DFT results

Q: What does DFT-PBEsol give for the band of the Si-Si stretch of SiH2 bonded to two Si (mixed with the Si-Si stretch of SiH3 bonded to Si; one mode per cell) at the reacting site after the step Si2H6(g) → Si2H5* + H* (at the two atoms of one dimer (bare Si and bare Si)) on otherwise H-covered Si(001)-2×1 (2.4 nm² cell) (remark: not checked against measurements; the product may have lower forms)?
A: The out-of-plane IR intensity per cell is 0.0 km/mol.

Q: What does DFT-r2SCAN give for an O atom (bonded to 1 In and 3 Zn; 3.09 Å from the defect) at interstitial H (charge -1; as a hydroxyl; nearest metals Zn at 2.0 Å, Zn at 2.3 Å, Zn at 2.5 Å, Zn at 2.5 Å and Zn at 2.8 Å) in amorphous indium-zinc oxide (1:5 In:Zn) (remark: such values missed their lab check; a learned potential made the glass; it may ionize in a larger cell; metals trap two of the electrons, and in HSE06 such forms are almost never as stable as charge +1; the sign means little, as η is near 1)?
A: The ¹⁷O quadrupole coupling C_Q (eQV_zz/h) is 2.05 MHz and the η (EFG) is 0.90.

Q: What does optB86b-vdW give for a bilayer of GaSe-type GaInSe2 (Se-In-Ga-Se from the bottom) on ZrSe2 in AbC AbbA stacking (sites lettered from the bottom, anions in capitals, strained to a common lattice) (remark: not checked against measurements; sensitive to the choice of valence shells)?
A: The spacing of the atomic planes bounding the van der Waals gap is 3.018 Å.

Task: estimate the DFT-r2SCAN result for O diffusion along the coincidence interface of Cu(111) with O-terminated α-quartz SiO2(0001) (matched at 4:1 surface cells, rotated by 0°, SiO2 strained by 2.8% and 2.8%) (remark: this method missed its lab check; an idealized interface).
Answer: E_segr vs the solute in its ground-state site in bulk Cu (<0 = bound) -1.20 eV

Q: What does PBEsol + Kubo-Greenwood give for a-Ni3Al (melt-quenched, begun with parallel moments, atoms at rest, two spin channels in parallel) (remark: this method missed its lab check on glasses; spin mixing could raise it; a learned potential made the glass)?
A: The residual resistivity is 81.2 micro-ohm cm.

Task: estimate the DFT-r2SCAN result for Fe diffusion by exchange with a vacancy in V2N (space group P-31m) (on V's site, paired with a vacancy of V).
Answer: Bader charge of Fe in the lowest-energy configuration 0.44 e, magnetic moment of Fe in the lowest-energy state 2.42 Bohr magnetons, ground-state relaxation volume -3.5 Å³ and shortest Fe-N distance in the lowest-energy state 1.92 Å

Q: What does HSE06 ΔSCF give for a Si atom (bonded to 1 O at 1.66 Å, 1 N at 1.73 Å and 2 Si at 2.33 to 2.37 Å; bonded to the added N; 0.6 Å into the Si from the interface) at a Si dangling bond (backed by two Si and one O) with added NH2 (charge 0; 0.4 Å into the amorphous HfO2 from the interface) in a stack of HfO2/Si(001) stack (remark: atoms' shifts narrowly missed their lab check; one small model of the interface; the frozen core made Si's shifts 12% too large in test molecules)?
A: The Si 2p CLS vs. the same atom with the defect absent is 0.21 eV.

Q: What does PBEsol on r2SCAN geometries give for Cr migration by the vacancy mechanism in Ta2N (space group P-31m) (on Ta's site, paired with a vacancy of Ta) (remark: not checked against measurements; activation energies built on it missed their lab check)?
A: The E_m in the (001) plane is 3.17 eV, the upper limit on the migration energy for diffusion in all three dimensions is 3.76 eV and the peak energy of the highest impurity–vacancy exchange step, measured from the most strongly bound impurity–vacancy pair is 3.17 eV.

Q: What does r2SCAN on HSE06 geometries give for Si replacing Al neighboring Li replacing Al in wurtzite AlN (charge 0, spin 1/2, about C1 symmetry, nucleus: N with 4 Al at 1.89 to 1.91 Å, 2.89 Å from the atom with the most spin) (remark: in a test radical the isotropic part was over 25% off the all-electron value)?
A: The ¹⁴N isotropic hyperfine coupling constant is 4.21 MHz and the ¹⁴N anisotropic hyperfine constant b (A∥ = a + 2b) is 2.62 MHz.

Task: estimate the r2SCAN+rVV10 result for a short-circuited capacitor of (100)-oriented tetragonal ZrO2 (space group P42/nmc) with (110)-oriented platinum electrodes (8 cation planes thick, clamped to the polar phase's lattice, pseudocubic indices, fourfold axis in the plane along the polar phase's long axis, fcc Pt strained to fit the film, abrupt single-domain model) (remark: not checked against measurements; the electrode is strained by up to 5.3%; an electrode reconstructed).
Answer: zero-field P_z of the mid-film structure (cubic fluorite reference) 0.6 μC/cm², electric displacement at the centre of the film 0.4 μC/cm² and out-of-plane strain ε_33 at the film's midplane (reference: bulk at the same in-plane lattice) 0.1 %

Task: estimate the DFT-PBEsol result for In interstitial migration in zinc-blende ZnS (path: the lowest for long-range travel, charge +1) (remark: a rival form or path lies close; not checked against measurements).
Answer: lowest principal value of the elastic dipole difference, saddle point minus orientation-averaged ground state (positive = expansive) -2.8 eV, intermediate principal component of the activation elastic dipole, saddle point minus orientation-averaged ground state (positive if it expands the crystal) -2.7 eV and maximum eigenvalue of the elastic dipole difference P_saddle − ⟨P_gs⟩, with ⟨ ⟩ the average over orientations (positive = expansive) 11.6 eV

Task: estimate the DD-PBE0 on HSE06 geometries result for Pt replacing Ti in tetragonal SrTiO3 (charge -1, spin 1/2, about C1 symmetry, nucleus: Ti with 6 O at 1.79 to 2.03 Å, 3.93 Å from the atom with the most spin) (remark: hardly checked against measurements for such a metal; some of the distortion may be the host's own).
Answer: ⁴⁷Ti isotropic hyperfine coupling constant -8.59 MHz and ⁴⁷Ti anisotropic hyperfine coupling b (A∥ = a + 2b) -1.82 MHz